Cr3S4 in C2/m by DFT-PBEsol (remark: not the ground state) → total magnetic moment per atom 1.00 μB/atom
CrCl3, free-standing 2D crystal by MS2 → total magnetic moment per atom 0.75 μB/atom
Co2CaAs2 in I4/mmm, No. 139, (101) surface, 11.0 Å film by DFT (LDA) → total magnetic moment per atom 0.00 μB/atom
CuAl2-type FeGe2, (101) surface, 5.6 Å film by DFT-PBE (remark: not the ground state) → total magnetic moment per atom 0.49 μB/atom
NiPd in P-3m1, No. 164, (10-10) surface, 9.2 Å film by DFT (LDA) → total magnetic moment per atom 0.49 μB/atom
RuCoNi in P3m1, (11-20) surface, 3.8 Å film by DFT-r2SCAN → total magnetic moment per atom 1.20 μB/atom
oP10-FeB4, (010) surface, 5.3 Å film by DFT-PBEsol (remark: doubtful) → total magnetic moment per atom 0.09 μB/atom
Ni2Co5Fe7 in Cmmm, No. 65 by DFT-PBEsol → total magnetic moment per atom 2.13 μB/atom
CoSi2, film, in (110) orientation,, about 11 Å thick, with Cu for the outermost Si by DFT-PBEsol → total magnetic moment per atom 0.05 μB/atom
B2 AlFe, (110) surface, 8.1 Å film by PBE+rVV10L → total magnetic moment per atom 0.70 μB/atom
CoFeB in Fmmm, No. 69 by DFT-PBEsol → total magnetic moment per atom 0.95 μB/atom
matlockite-type PrOCl by RPBE+D3(BJ) → total magnetic moment per atom 0.67 μB/atom
Li2FeNiO4 in I-4m2 by DFT (LDA) → total magnetic moment per atom 0.35 μB/atom
GaMnNi2 in I4/mmm, No. 139 by DFT-PBE → total magnetic moment per atom 1.02 μB/atom [observed: GaMnNi2 (phase not stated): saturation moment per atom = 1.04 μB (ground-state moment)]
RuCoGeSi, (100) film, about 14 Å thick (on the ordered crystal's own axes), with Sn for the outermost Ge by DFT-r2SCAN → total magnetic moment per atom 0.17 μB/atom
full-Heusler GaZrCo2 by DFT-r2SCAN → total magnetic moment per atom 0.25 μB/atom